Computed values

Compound	Symmetry	System	Theory	Result
Sn3P4	R-3m, No. 166	point defect Vac(Sn)^{0} (6-fold site), 28-atom cell	r2SCAN	density of states within about 0.4 eV of the Fermi level 0.385 states/eV per atom
Ti4MgS8	R-3m, No. 166	point defect Se(S) (4-fold site), 12.5% Se	GFN1-xTB (tight binding)	density of states within about 0.4 eV of the Fermi level 1.866 states/eV per atom
AuZr3C	Cmcm, No. 63	point defect Au(Zr)^{0} (14-fold site), 30-atom cell	HISS	density of states within about 0.4 eV of the Fermi level 0.461 states/eV per atom
Ti6CN	P-31c	neutral N vacancy, 48-atom cell	PBEsol	density of states within about 0.4 eV of the Fermi level 0.979 states/eV per atom
CoHf3	Cmcm, No. 63	point defect Rh(Co), 25% Rh	r2SCAN	density of states within about 0.4 eV of the Fermi level 1.095 states/eV per atom
LaCa2Se3	P-3m1, No. 164	point defect B(i)^{0}, 24-atom cell	SOGGA	density of states within about 0.4 eV of the Fermi level 0.232 states/eV per atom
Ni5Rh4Fe4	P-1, No. 2	point defect Vac(Fe)^{0}, 26-atom cell	HSE06	density of states within about 0.4 eV of the Fermi level 0.352 states/eV per atom; spin polarisation near the Fermi level -35.05 %; net spin moment of the cell 38.72 μB; largest spin moment on one atom 3.499 μB
Pt5IrMo2	Amm2, No. 38	-	OFR2	density of states within about 0.4 eV of the Fermi level 0.896 states/eV per atom; energy of mixing from MoIr3 and MoPt3 in the P63/mmc structure 32.18 meV/atom
Pt2S2SeTe	P2/m	neutral Pt vacancy (next to 4 S and 2 Se), 24-atom cell	r2SCAN	density of states within about 0.4 eV of the Fermi level 0.381 states/eV per atom
MgIn2Ga9	P4/mmm	neutral In vacancy, 24-atom cell	HSE12s	density of states within about 0.4 eV of the Fermi level 0.349 states/eV per atom
CoIrW2	P4/mmm, No. 123	-	r2SCAN	density of states within about 0.4 eV of the Fermi level 0.522 states/eV per atom
Hf4BN2	Cmcm, No. 63	point defect O(N), 1 in 12	LDA	density of states within about 0.4 eV of the Fermi level 0.387 states/eV per atom